Simulation summary

Q: What does r2SCAN+rVV10 shifted to the HSE06 gap give for C26H34N2O4S4 (space group P-1)?
A: The calculated offset of the absorption onset above the band gap is 0.23 eV, the lowest photon energy with direct absorption coefficient α_dir ≥ 10 μm⁻¹ is 1.87 eV, the direct absorption coefficient at 589 nm is 12 per μm and the ideal PCE at 0.5 μm absorber thickness (direct transitions only) is 21.2 %.

Q: What does DFT (r2SCAN) give for Hf₃GeO₈ (space group I-42m, No. 121)?
A: The mean Bader atomic volume of hafnium is 9.8 Å3, the mean Bader atomic volume of germanium is 6.8 Å3 and the mean Bader atomic volume of oxygen is 11.7 Å3.